Calculated properties

1. WReSSe3 [P3m1]: r2SCAN+rVV10 DOS within ~0.2 eV of E_F 0.395 states/eV per atom, spin polarization near E_F 70.81 %, largest single-site spin moment (m_max) 0.844 Bohr magnetons
2. Bi3Sb3Se2STe6, free-standing 2D crystal, +1.5% uniaxial strain in its plane, at right angles to a shortest lattice vector: PBE (remark: doubtful) EA 5.0 eV
3. 2H-SiC [P63mc], +1% uniaxial strain along [0001], other dimensions held: PBE ε(0) 11; vs observed: unstrained SiC (hexagonal, P63mc): static permittivity 10.32 (300 K)
4. MnClI, free-standing 2D crystal: PBE (remark: not the ground state) largest single-site spin moment (m_max) 4.284 Bohr magnetons